Crystal; Space group; Method; Result
Na₃Sm₂(BO₃)₃; Cm; DFT-r2SCAN; "high-frequency dielectric constant ε_∞ 3.01; frequency of the softest optical mode at the Brillouin-zone center 45 1/cm; highest phonon frequency at Γ with the non-analytical term correction 1396 1/cm; average frequency of the IR-active modes 70 1/cm"
NaGaO₂; Pna2₁; DFT-r2SCAN; "high-frequency dielectric constant ε_∞ 2.90; frequency of the lowest-lying optical mode 108 1/cm; highest phonon frequency at Γ with the non-analytical term correction 768 1/cm; dielectric factor 1/ε∞ − 1/ε0 in the Fröhlich coupling 0.182"